{"compound": "α-cristobalite SiO2(101) with a single-silanol density of 4.9 nm⁻²", "system": "band of the Si-O stretch of OH bonded to Si (mixed with the bend of OH bonded to Si; motion of the slab's own bonds; the 2nd highest in wavenumber of 3 such; 3 modes per cell) at the reacting site after the step O-H* + SiPh(OMe)3 → O-SiPh(OMe)2* + MeOH, 1.6 nm² cell", "method": "rev-vdW-DF2", "remark": "not checked against measurements; the product may have lower forms", "infrared intensity I_⊥ (per cell, field perpendicular to the surface plane) [km/mol]": 130}
{"compound": "otherwise clean Si(001)-2×1", "system": "band of the bend of SiH bonded to Ge and two Si (2 modes per cell) at the reacting site after the step SiH2* → SiH* + H* (bridging neighbouring atoms of two dimers in one row (Ge and Ge)), 2.4 nm² cell", "method": "r2SCAN+rVV10", "remark": "not checked against measurements; the product may have lower forms", "infrared intensity I_⊥ (per cell, field perpendicular to the surface plane) [km/mol]": 0.0}